Mn2P (space group P4/nmm, #129) | DFT (LDA) (remark: not the ground state) | total magnetic moment per atom 1.45 Bohr magnetons per atom
Pt2NbS2Se4 (space group P3m1, #156) | rVV10 | bulk elastic modulus 46 GPa
HfCl4 (space group I-42m, #121) | rVV10 (remark: without LO-TO splitting) | top zone-centre optical mode 368 1/cm
Ni2PtPdGeSi (space group P4mm, #99) | MACE-MPA-0 (machine-learned potential) (remark: without LO-TO splitting) | top zone-centre optical mode 391 1/cm
PbZrLa (space group P4/nmm, #129) | DFT (r2SCAN) | average volume per atom 30.0 Å3/atom
SnZn2Pb4Te7 (space group R3m, #160) | DFT (r2SCAN) | average volume per atom 33.2 Å3/atom
SnCdRbKCl6 (space group R3, #146) | DD-r²SCANH | calculated E_g (direct) 4.896 eV
TiSi2C3 (space group P3m1, #156), under 5 GPa | MS0 | calculated E_g (direct) 1.530 eV
BiSbSeTe2 (space group R-3m, #166) | rVV10 (remark: without LO-TO splitting) | top zone-centre optical mode 164 1/cm
Mg2SiSe4 (space group Fd-3m), at 1.5 GPa | DFT-PBEsol | average volume per atom 21.5 Å3/atom
In2AuPd (space group P4/mmm, #123), under 10 GPa | SevenNet-l3i5 (machine-learned potential) (remark: doubtful: it relaxed to a cell whose proportions differ from the given one's by over 8%; without LO-TO splitting) | top zone-centre optical mode 149 1/cm
Cr4MnCaSe8 (space group F-43m, #216), under uniaxial strain of -0.5% in the [111] direction | DFT (LDA) | largest atomic spin magnetic moment 4.648 μB
Al5Co (space group P4/mmm, #123) | DFT-PBEsol | density of states N(E) averaged over approximately E_F ± 0.2 eV 0.419 states/eV per atom | G_H 51.08 GPa | E_Hill 131.5 GPa | C11 227.2 GPa | C12 45.24 GPa | C13 55.01 GPa
SnCs2F3Br (space group I4mm, #107) | DFT-PBEsol | relative permittivity ε_r (electronic contribution, averaged over directions) 2.840 | n_∞ (orientational average) 1.685 | linear birefringence (e-ray index minus o-ray index) -0.084
CrLiO2 (space group Cmcm, #63) | DFT (r2SCAN) | total magnetic moment per atom 0.00 Bohr magnetons per atom
Mo4TiNb2 (space group R3m, #160) | HSEsol | density of states N(E) averaged over approximately E_F ± 0.2 eV 0.689 states/eV per atom